First-principles data

| crystal | symmetry | system | theory | remark | result | observed |
|---|---|---|---|---|---|---|
| RbLaS2 | R-3m | -0.8% [0001] uniaxial strain | DFT (PBE) | - | hole mass (harmonic mean over directions) 0.773 m_e | - |
| chalcopyrite CuAlS2 | I-42d | - | DFT (LDA) | - | hole mass (harmonic mean over directions) 0.625 m_e | hole mass = 1.1 m_e (single crystal, heavy holes, topmost valence band V1, from exciton translation mass 1.0-1.3, exciton reflectivity analysis) |
| PZT 50/50 | Amm2, no. 38 | +2.25% (001) biaxial strain | DFT (PBEsol) | - | hole mass (harmonic mean over directions) 0.600 m_e; energy relative to the unstrained cell 8.574 meV/atom; mean in-plane stress, positive in tension 4.787 GPa | - |
| In2GaP3 | Cc | - | DFT (r2SCAN) | - | hole mass (harmonic mean over directions) 0.206 m_e | - |
| SnSi7C8 | Pm | +1.5% shear strain between [010] and [100] | GFN1-xTB (tight binding) | - | hole mass (harmonic mean over directions) 1.132 m_e; energy relative to the unstrained cell 1.014 meV/atom; shear stress 1.881 GPa | - |
| LiNbO3-type lithium tantalate | - | - | DFT (PBEsol) | doubtful: the k-points may have missed a band edge, or a crossing of bands | hole mass (harmonic mean over directions) 1.803 m_e | - |
| Sc$_{2}$GeSnO$_{7}$ | Cm, no. 8 | - | DFT (PBEsol) | doubtful | hole mass (harmonic mean over directions) 3.523 m_e | - |
| cubic CsSnCl3 | Pm-3m | - | DFT (PBEsol) | - | hole mass (harmonic mean over directions) 0.053 m_e; shear modulus (Hill average) 10.92 GPa; Young's modulus (Hill average) 28.75 GPa; elastic constant C11 60.15 GPa; elastic constant C12 9.14 GPa | - |
| RbNaH2O2 | Pm | - | DFT (r2SCAN) | doubtful | hole mass (harmonic mean over directions) 1.938 m_e | - |
| HfSSe | - | two-dimensional crystal, strained +2.25% along both in-plane axes | DFT (LDA) | - | hole mass (harmonic mean over directions) 0.191 m_e; energy relative to the unstrained cell 10.49 meV/atom; mean in-plane stress, positive in tension 1.965 N/m | - |
| CsRbTiBr3I3 | C2 | - | DFT (PBE) | - | hole mass (harmonic mean over directions) 0.789 m_e | - |
| AlB$_{7}$N$_{8}$ | Cm, no. 8 | - | PBE+D3(BJ) | doubtful | hole mass (harmonic mean over directions) 1.082 m_e | - |
| MgLa$_{2}$O$_{4}$ | I4/mmm, no. 139 | -0.8% (001) biaxial strain | DFT (PBEsol) | doubtful | hole mass (harmonic mean over directions) 1.716 m_e | - |
| cubic lead zirconate | Pm$\bar{3}$m, no. 221 | - | DFT (LDA) | doubtful | hole mass (harmonic mean over directions) 1.609 m_e | - |
| Pb$_{2}$TiSnO$_{6}$ | Amm2, no. 38 | - | TPSS | doubtful: the cell's symmetry or starting geometry may have kept it from a lower structure | hole mass (harmonic mean over directions) 0.621 m_e | - |
| W4SeS7 | Cm | -3.6% biaxial strain in the (100) plane, other dimensions held | PBE+D3(BJ) | - | hole mass (harmonic mean over directions) 0.804 m_e; energy relative to the unstrained cell 47.00 meV/atom; mean in-plane stress, positive in tension -12.49 GPa | - |
| Cs$_{4}$RhCuC$_{4}$ | P$\bar{3}$m1, no. 164 | - | DFT (PBEsol) | - | hole mass (harmonic mean over directions) 0.758 m_e | - |
| yttrium chloride | - | two-dimensional crystal | DFT (PBEsol) | - | hole mass (harmonic mean over directions) 1.431 m_e | - |
| AgLuO$_{2}$ | R$\bar{3}$m, no. 166 | - | DFT (PBEsol) | - | hole mass (harmonic mean over directions) 1.142 m_e | - |
| CSi$_{2}$O$_{6}$ | C2, no. 5 | - | rVV10 | - | hole mass (harmonic mean over directions) 2.942 m_e | - |
| layered lithium niobite | - | +2% (11$\bar{2}$0) biaxial strain | DFT (PBEsol) | - | hole mass (harmonic mean over directions) 0.664 m_e; energy relative to the unstrained cell 7.472 meV/atom; mean in-plane stress, positive in tension 6.621 GPa | - |
| CuAlI$_{4}$ | - | two-dimensional crystal | GLLB-SC | - | hole mass (harmonic mean over directions) 0.682 m_e | - |
| SnGeSi$_{6}$O$_{16}$ | C2, no. 5 | - | DFT (PBE) | - | hole mass (harmonic mean over directions) 3.362 m_e | - |
| CaZn$_{2}$P$_{2}$ | P$\bar{3}$m1, no. 164 | (0001) plane strained biaxially by +2%, remaining dimensions unchanged | PBEsol+D3(BJ) | - | hole mass (harmonic mean over directions) 0.240 m_e; energy relative to the unstrained cell 8.612 meV/atom; mean in-plane stress, positive in tension 4.008 GPa | - |
| Ga$_{4}$TeSe$_{2}$S | - | two-dimensional crystal | DFT (r2SCAN) | - | hole mass (harmonic mean over directions) 0.227 m_e | - |
| Sc$_{3}$YAl$_{2}$N$_{6}$ | Cm, no. 8 | - | DFT (PBEsol) | - | hole mass (harmonic mean over directions) 0.646 m_e | - |
| Al7P3As4 | C2 | +2% biaxial strain in the (001) plane | DFT (PBE) | - | hole mass (harmonic mean over directions) 0.273 m_e; energy relative to the unstrained cell 7.328 meV/atom; mean in-plane stress, positive in tension 2.611 GPa | - |
| HfSi$_{3}$C$_{4}$ | P3m1, no. 156 | - | DFT (PBE) | - | hole mass (harmonic mean over directions) 0.411 m_e | - |
| InAu$_{7}$O$_{4}$ | C2/m, no. 12 | - | DFT (PBE) | doubtful | hole mass (harmonic mean over directions) 1.015 m_e | - |
| Mg2Zn3O5 | R3m | at 8 GPa | DFT (PBE) | - | hole mass (harmonic mean over directions) 0.853 m_e | - |
| WMoSe2Te2 | P-6m2 | - | DFT (LDA) | - | hole mass (harmonic mean over directions) 0.718 m_e | - |
| rosiaite-type strontium metaantimonate | - | under uniaxial strain of -1% in the [0001] direction | PBE+D3(BJ) | doubtful | hole mass (harmonic mean over directions) 3.764 m_e | - |